TaNb3Co8 (space group Imm2) / PBEsol (remark: doubtful) / magnetic moment: 0.15 μB/atom
tetragonal MgCdS$_{2}$ (magnesium cadmium sulfide) (space group P$\bar{4}$m2), (100) facet, 18.3 Å film / PBEsol / surface energy σ: 0.53 J m⁻²
cubic Mg-Sc-Ni compound MgScNi$_{4}$ (space group F$\bar{4}$3m), substitutional Mn impurity at the Ni site (MnNi), 1 in 16 / r²SCAN / D(E) averaged from about 0.4 eV below to about 0.4 eV above E$_{F}$: 0.719 states/eV per atom / spin polarization near E$_{F}$: -10.79 % / net spin magnetization integrated over the cell: 5.016 μB / largest local spin magnetic moment μ$_{spin}$: 3.410 μB
tetragonal Sr$_{2}$RhPtN (strontium rhodium platinum nitride) (space group P4/mmm), substitutional P impurity at the N site (PN), 1 in 6 / PBEsol / D(E) averaged from about 0.4 eV below to about 0.4 eV above E$_{F}$: 0.427 states/eV per atom